Simulation summary

When SiTe$_{3}$ in P3$_{2}$ (NM calculation) is calculated with r²SCAN+rVV10, the density is 5.04 g/cm³ and the cohesive energy is 3.12 eV/atom.
When Li$_{2}$CrNbV$_{2}$O$_{8}$ in C2/c is calculated with r²SCAN+U, the density is 4.33 g/cm³ and the energy above competing phases is 26 meV/atom.
We ran r²SCAN+rVV10 on SiO2 in Cmc21 and found that its density is 2.01 g/cm³, its energy above competing phases is 31 meV/atom and its cohesive energy is 6.53 eV/atom. Experiment gives SiO2 (hexagonal quartz-like) a density of 2.65 g/cm³. Experiment gives SiO2 (quartz, P3121) a cohesive energy of 1851 kJ/mol, or 6.395 eV per atom (0 K).
We ran r²SCAN on YFeZnGe$_{2}$ in P3m1 and found that its density is 6.00 g/cm³, its energy above competing phases is 164 meV/atom, its cohesive energy is 3.93 eV/atom and its states at Fermi level is 0.19 per eV per atom.
When GeNb$_{2}$O$_{7}$ in C2 is calculated with r²SCAN+rVV10, the density is 4.94 g/cm³, the energy above competing phases is 66 meV/atom and the cohesive energy is 6.31 eV/atom.
When Li$_{2}$Mn$_{2}$GeTe$_{5}$ in Cmc2$_{1}$ is calculated with r²SCAN, the density is 4.45 g/cm³ and the cohesive energy is 3.07 eV/atom.
We ran r²SCAN on Cm$_{2}$Zr$_{2}$O$_{7}$ in Fd$\bar{3}$m and found that its density is 8.62 g/cm³.
We ran r²SCAN on NaAgF2 in P3m1 and found that its density is 4.99 g/cm³, its energy above competing phases is 34 meV/atom and its cohesive energy is 3.45 eV/atom.
When GeReS$_{3}$ in P2$_{1}$/c is calculated with vdW-DF-cx, the density is 6.26 g/cm³ and the energy above competing phases is 66 meV/atom.
We ran r²SCAN+rVV10 on CuInZrTe$_{4}$ in P3m1 and found that its density is 6.07 g/cm³, its energy above competing phases is 45 meV/atom, its cohesive energy is 3.85 eV/atom and its states at Fermi level is 0.30 per eV per atom.
We ran PBEsol on Ti5NbTe8 in Pm and found that its density is 6.99 g/cm³, its energy above competing phases is 29 meV/atom and its states at Fermi level is 0.75 per eV per atom.
We ran r²SCAN+rVV10 on VSbF8 in P-1 and found that its density is 4.06 g/cm³, its energy above competing phases is 9 meV/atom and its cohesive energy is 4.29 eV/atom.